Calculated properties

PBEsol ΔSCF on r²SCAN+rVV10 geometries gives a Cl atom (in Cl3Ti; bonded to Ti, and to 2 Zn of the surface) of reacted TiCl4 (split into Cl3Ti (on F, O and Zn) and Cl (on Zn)) on fluorinated ZnO(10-10) (wurtzite) with F at 11.9 per nm² (surface coverage 0.75 nm⁻²) (remark: not checked against measurements; the surface is metastable, as it has a lower form; other products may be lower) a core-level Cl 2p3/2 binding-energy shift (relative to Cl bonded to Ti in gaseous TiCl4) of -0.15 eV.